{"formula": "Fr2NaYbF6", "sg": "Fm-3m", "xc": "DFT-r2SCAN", "energy separation between the spin-up and spin-down valence band maxima [eV]": 0.93, "opposite-spin CBM relative to the overall CBM [eV]": 4.39}
{"formula": "KTlNiF₆", "sg": "No. 163", "xc": "r2SCAN+U", "energy separation between the spin-up and spin-down valence band maxima [eV]": 0.12, "opposite-spin CBM relative to the overall CBM [eV]": 0.05}
{"formula": "SrCo(SeO₄)₂", "sg": "No. 148", "xc": "r2SCAN+U", "energy separation between the spin-up and spin-down valence band maxima [eV]": 0.32, "opposite-spin CBM relative to the overall CBM [eV]": 0.08}
{"formula": "Ag₃MnO₄", "sg": "No. 15", "xc": "r2SCAN+U", "energy separation between the spin-up and spin-down valence band maxima [eV]": 0.32, "opposite-spin CBM relative to the overall CBM [eV]": 0.48}
{"formula": "SrV4O10", "sg": "Cm", "xc": "r2SCAN+U", "energy separation between the spin-up and spin-down valence band maxima [eV]": 2.11, "opposite-spin CBM relative to the overall CBM [eV]": 0.36}
{"formula": "InCr(BO₃)₂", "sg": "No. 148", "xc": "r2SCAN+U", "energy separation between the spin-up and spin-down valence band maxima [eV]": 0.81, "opposite-spin CBM relative to the overall CBM [eV]": 0.48}
{"formula": "Rb₃CuBr₅", "sg": "No. 97", "xc": "r2SCAN+U+rVV10", "energy separation between the spin-up and spin-down valence band maxima [eV]": 0.04, "opposite-spin CBM relative to the overall CBM [eV]": 3.91}
{"formula": "FeBPO₄(OH)₂", "sg": "No. 154", "xc": "r2SCAN+U", "energy separation between the spin-up and spin-down valence band maxima [eV]": 1.30, "opposite-spin CBM relative to the overall CBM [eV]": 0.65}
{"formula": "Mn₃V₂Si₃O₁₂", "sg": "No. 2", "xc": "r2SCAN+U", "energy separation between the spin-up and spin-down valence band maxima [eV]": 2.36, "opposite-spin CBM relative to the overall CBM [eV]": 1.28}
{"formula": "Rb₃MoF₆", "sg": "No. 14", "xc": "r2SCAN+U", "energy separation between the spin-up and spin-down valence band maxima [eV]": 3.14, "opposite-spin CBM relative to the overall CBM [eV]": 0.17}
{"formula": "BaUI₆", "sg": "No. 9", "xc": "r2SCAN+rVV10", "energy separation between the spin-up and spin-down valence band maxima [eV]": 0.55, "opposite-spin CBM relative to the overall CBM [eV]": 0.99}
{"formula": "NaPdAlF₆", "sg": "No. 163", "xc": "DFT-r2SCAN", "energy separation between the spin-up and spin-down valence band maxima [eV]": 0.35, "opposite-spin CBM relative to the overall CBM [eV]": 2.75}
{"formula": "RaIrF₆", "sg": "No. 148", "xc": "DFT-r2SCAN", "energy separation between the spin-up and spin-down valence band maxima [eV]": 0.26, "opposite-spin CBM relative to the overall CBM [eV]": 2.55}
{"formula": "C16H32CuN14O6", "sg": "P-1", "xc": "r2SCAN+rVV10", "energy separation between the spin-up and spin-down valence band maxima [eV]": 0.55, "opposite-spin CBM relative to the overall CBM [eV]": 0.71}
{"formula": "MgRhF₆", "sg": "No. 148", "xc": "DFT-r2SCAN", "energy separation between the spin-up and spin-down valence band maxima [eV]": 0.35, "opposite-spin CBM relative to the overall CBM [eV]": 2.26}
{"formula": "K₂NpSbSe₄", "sg": "No. 10", "xc": "r2SCAN+rVV10", "energy separation between the spin-up and spin-down valence band maxima [eV]": 1.25, "opposite-spin CBM relative to the overall CBM [eV]": 0.02}